Simulation summary

formula & space group & system & method & remark & result \\
\hline
orthorhombic InTaO$_{4}$ & Cmmm, #65 & neutral Ta vacancy defect, 24-atom supercell & LC-ωPBE & doubtful: the run may have ended in a false, metastable or unconverged electronic or spin state & calculated largest E$_{g}$ near the Fermi energy 1.919 eV; calculated ε(lowest unoccupied) − ε(highest occupied) 0.000 eV \\
Ba2PoMnO6 & Fm-3m & (110) surface, 5.8 Å film & GGA-PBEsol & not the ground state & highest spin moment of any atom 2.186 μB \\
YFe4Sn6 & - & (001) film, about 9 Å thick (on the ordered crystal's own axes) & r²SCAN & doubtful & work function 4.7 eV \\
monoclinic FeAsO$_{4}$ & - & (001) facet, t$_{film}$ = 11.0 Å & HISS & not the ground state & highest spin moment of any atom 4.168 μB \\